Calculated properties

According to HSE, NbAu₂Zn [Fm3̄m, No. 225] has a theoretical electronic band gap of 0.00 eV.